Calculated properties

We ran DD-RSH-CAM on the Oᵢ defect in wurtzite InN in P6₃mc (remark: an unsure finite-size correction; a charge may not be stable; a lower state may be missing; this method missed its lab check on levels) and found that its no-phonon line energy for electron trapping by the defect in charge state +2 is 0.39 eV, its reorganization energy for electron capture by the q = +2 defect is 0.94 eV, its average vibrational quantum for electron capture by a centre of charge +2 is 111 meV and its classical ΔEb for nonradiative electron capture at charge +2 is 0.08 eV.
When the gas-phase reaction GaCl2Br → GaClBr + Cl is calculated with ωB97M-V//PBE0-D3(BJ) (remark: not checked against measurements), the bond dissociation enthalpy (BDE) at 298 K is 396.1 kJ/mol, the ΔrG (298 K, 1 bar) is 354 kJ/mol, the ΔrG (500 K, 1 bar) is 326 kJ/mol and the ΔrG (700 K, 1 bar) is 297 kJ/mol.
When hydroxylated monoclinic ZrO₂(-111) (4.5 bridging OH per nm²) with adsorbed SiH₃(NiPr₂) (undissociated, 0.75 molecules/nm²) is calculated with r²SCAN+rVV10 (remark: not checked against measurements; a bond of the surface opens), the adsorption energy, defined as E(adsorbate/surface) − E(surface) − E(free adsorbate) is -1.23 eV.
When the gas-phase dissociative electron attachment e⁻ + IrCl3(OH) → IrCl2(OH)⁻ + Cl is calculated with CCSD(T)//ωB97X-D3(BJ) (remark: not checked against measurements), the 0 K thermochemical threshold energy is -0.69 eV.
We ran LDA on Pca2₁ Hf₀.₅Zr₀.₅O₂ with In on 3.12% and Ta on 3.12% of the cation sites (zero external stress, one Hf₁₅Zr₁₅InTaO₆₄ SQS supercell, one domain, index 1 for the long axis and 3 for the polar axis, pointing along P relative to fluorite) (remark: not checked against measurements) and found that its C11 is 408 GPa, its C22 is 403 GPa, its C33 is 384 GPa, its C23 is 137 GPa, its C13 is 129 GPa and its C12 is 167 GPa.
We ran HSE06 (partly with r²SCAN force constants) + T-matrix and Boltzmann transport on the Zn_{C} defect in cubic C in Fd-3m (charge state +1, 3 unpaired electrons, free-carrier scattering neglected, defect concentration 1 × 10²⁰ cm⁻³, T = 300 K, RTA) (remark: the same calculation in r2SCAN missed its lab check on dopants that give free carriers; leaves out scattering by the defect's spin or reorientation; from a small supercell, whose images affect the defect strongly) and found that its phonon frequency at 50% thermal conductivity accumulation is 10 THz and its mean free path below which phonons carry 50% of the heat is 250 nm.
We ran r²SCAN+rVV10 on a free-standing (110) film of 5 cation layers cut from zinc blende (F-43m) AlN (Miller indices referred to a 4.4 × 4.4 × 4.4 Å cell, clean surface) (remark: not checked against measurements) and found that its mean bond length of surface nitrogen with 3 cation neighbours is 1.81 Å and its Bader partial charge averaged over surface nitrogen atoms bridging 3 cations is -2.34 e.
We ran rev-vdW-DF2//r²SCAN+rVV10 on the reaction Hf(NMe2)4 → C8H23HfN4* + H* (by C-H scission; Hf(NMe2)4 = tetrakis(dimethylamido)hafnium) at a full inhibitor layer of (dimethylamino)trimethylsilane (bound by SiMe3(NMe2) → SiC5H14N* + ½ H2; 1.8 per nm²) on clean (111) surface of platinum (1.67 nm² of surface per supercell) (remark: not checked against measurements) and found that its reaction energy before product desorption, relative to the separated reactants is 0.10 eV.
When pyridine adsorbed on TiN(111), with a full layer of O in the places of the next N (undissociated, 1.08 molecules/nm²) is calculated with r²SCAN+rVV10 (remark: not checked against measurements; an idealized termination; a bond of the surface opens), the adsorption energy, defined as E(adsorbate/surface) − E(surface) − E(free adsorbate) is -0.89 eV.
We ran r²SCAN+rVV10//rev-vdW-DF2 on MoF6 adsorbed on Si-terminated hexagonal MoSi2(10-11) (remark: the same calculation in rev-vdW-DF2 missed its lab check on binding energies; the surface itself rearranges) and found that its ΔG_ads (harmonic approximation, 200 °C, 10 Pa) is -1.54 eV, its ΔG_ads (harmonic approximation, 300 °C, 10 Pa) is -1.32 eV and its ΔG_ads (harmonic approximation, 400 °C, 10 Pa) is -1.10 eV.
We ran ωB97M-V//ωB97X-D3(BJ) on the gas-phase reaction e + ZrCl₂Br₂ → ZrClBr₂ + Cl⁺ + 2e (remark: not checked against measurements) and found that its 0 K thermochemical threshold energy is 17.82 eV.
When a 5-layer stack of BN in Ab Bc Ab Bc Ca stacking (anion positions in capital letters, lowest atomic plane first) is calculated with r²SCAN+rVV10, the cell parameter a (kept at the isolated-layer value) is 2.498 Å, the electrostatic potential offset between vacuum plateaus (top minus bottom) is 239.7 mV and the OOP 2D polarization (positive when pointing up) is 2.122 pC/m.
When an O atom (of a hydroxyl; neighbours Zn at 2.01 Å (which has 4 O), In at 2.25 Å (5 O), In at 2.27 Å (6 O); H at 0.989 Å; 0.99 Å from the defect) at interstitial H (charge -1; as a hydroxyl; nearest metals Zn at 2.6 Å, In at 2.7 Å, In at 2.8 Å, In at 3.0 Å and Ga at 3.2 Å) in amorphous phase of In-Ga-Zn-O with 2:2:1 cation stoichiometry is calculated with r²SCAN ΔSCF (remark: a learned potential made the glass; metals trap two of the electrons, and in HSE06 such forms are almost never as stable as charge +1; includes a lasting rearrangement of the glass; without the cell's charged background, about 0.2 eV higher per unit of positive charge), the O 1s core-level binding energy shift relative to the O average in the defect-free film is 0.88 eV.
We ran r²SCAN-D4/SMD//B3LYP-D4 on the aqueous Si(OSiH₃)₂(OH)-OSiH₃ + OH⁻ reaction (Si–O cleavage, SiO₂ cluster model) (3 additional explicit water molecules, 1 M etchant, associative mechanism) (remark: this method missed its lab check) and found that its complexation free energy at 25 °C (reactant complex minus separated reactants) is -26.7 kJ/mol, its Gibbs activation energy ΔG‡ of TS1 measured from the separate reactants (2 H transfers with formation of the Si-O bond, 25 °C) is 41.7 kJ/mol, its ΔG(INT) vs. separated reactants (adduct, 25 °C) is -3.2 kJ/mol, its ΔG_TS2 relative to the free reactants (Si-O breaking, T = 25 °C) is 22.6 kJ/mol and its relative Gibbs energy of the post-reaction complex (25 °C, separated reactants as zero) is -24.4 kJ/mol.
When the reaction Si-N + HF → Si-F + H-N of one molecule with one Si-N bond in SiBCN (amorphous, 8 at% H, model formula Si₂₈B₂₄N₅₄C₈H₁₀) (one 1.86 Å Si-N bond singled out for a low TS, attacked Si center bearing 3 N and 1 C, outgoing N attached to 3 Si with its other bonds 107° and 119° from the one that breaks) is calculated with r²SCAN+rVV10 (remark: not checked against measurements; the glass is a bond-switching model; this glass's gap and easiest reactions may be those of defects), the insertion energy of the intact molecule from the gas phase to a site beside the bond in the empty glass is -0.91 eV.
When gaseous PH(iPr) (name: hydrido(isopropyl)phosphorus) is calculated with B2GP-PLYP-D3(BJ)//ωB97X-D3(BJ) (remark: not checked against measurements), the IE_v is 8.58 eV, the adiabatic IE with rearrangement upon ionization is 7.80 eV, the EA_v is 0.85 eV, the AEA is 0.94 eV and the vertical detachment energy (VDE) of the anion is 0.95 eV.
When V_O in a-In-Ga-Zn-O (In:Ga:Zn = 2:1:1) (171-atom model no. 6, EF = E_CBM, chemical potential from ½O₂) is calculated with HISS (remark: a learned potential made the glass; not checked against measurements), the ΔEf of the most stable configuration among the sites, q = +2 is 2.83 eV and the ΔEf of the most stable configuration among the sites, q = 0 is 2.95 eV.
When P42/nmc-phase Hf₀.₅Zr₀.₅O₂ whose cation sites are 12.5% Al and whose O sites are 3.12% vacant, the vacancies compensating the dopant (zero external stress, random alloy modelled by one Hf₁₄Zr₁₄Al₄O₆₂ SQS) is calculated with r²SCAN+rVV10 (remark: the tetragonal cell is distorted, and is tetragonal only on average), the effective coordination number of aluminum is 4.3, the average first-shell bond length of Al is 1.828 Å, the effective coordination number of hafnium is 6.5, the average first-shell bond length of Hf is 2.124 Å, the effective coordination number of zirconium is 6.8 and the average first-shell bond length of Zr is 2.149 Å.
We ran ωB97M-V//ωB97X-D3(BJ) on the gas-phase dissociative electron attachment e⁻ + Si2HCl5 → SiCl3SiHCl + Cl⁻ (parent molecule: pentachlorodisilane) (remark: not checked against measurements) and found that its 0 K thermochemical threshold energy is 1.06 eV.
We ran scalar-relativistic LDA on a two-atom system of uncharged O and Lu in free space (most stable electronic state found within the spin-unrestricted approach) (remark: unlike r2SCAN's) and found that its N↑ − N↓ at 0.6 Å separation is 1.
When the Σ67 (972)[-111] symmetric tilt grain boundary in bcc W is calculated with r2SCAN, the smallest distance between two W atoms is 2.51 Å.
When the reaction Cu(hfac)(vtms)* → Cu(vtms)* + hfac* on Al-terminated θ-CuAl2(001) (hfac: hexafluoroacetylacetonate, vtms: vinyltrimethylsilane, SiC5H12) is calculated with harmonic transition-state theory on rev-vdW-DF2 (remark: this method missed its lab check on barriers; the barrier may be too low, as DFT didn't follow the whole path; it probably has a faster way to split), the 200 °C forward rate constant, log10(k/s⁻¹) is 11.5, the 300 °C forward rate constant, log10(k/s⁻¹) is 11.7, the 400 °C forward rate constant, log10(k/s⁻¹) is 11.9 and the log₁₀ of the surface reaction probability per collision from the gas phase at 300 °C is 0.0.
When vacancy-compensated Be-doped Pca2₁ ZrO₂, Be on 3.12% of cation sites and vacancies on 1.56% of O sites ((111) layer strained biaxially by -2%, random alloy modelled by a single Zr₃₁BeO₆₃ SQS, no domain walls, long axis as 1 and polarization direction as 3, fluorite taken as the nonpolar reference) is calculated with r²SCAN+rVV10 (remark: not checked against measurements), the C44 is 86 GPa, the C55 is 94 GPa and the C66 is 124 GPa.
When an O atom (neighbours Zn at 1.91 Å (which has 4 O), Zn at 2.00 Å (4 O), Zn at 2.03 Å (5 O), In at 2.12 Å (5 O)) in amorphous phase of In-Ga-Zn-O with 5:1:3 cation stoichiometry (pristine, quenched model 1, 1 eV broadening, energies calibrated against the measured ZnO peak) is calculated with r²SCAN with a full core hole (remark: not checked against measurements; a learned potential made the glass), the oxygen K-edge photoabsorption cross section at peak 1 of 2 is 1.03 Mb and the σ_abs at O K-edge peak 2 of 2 is 0.50 Mb.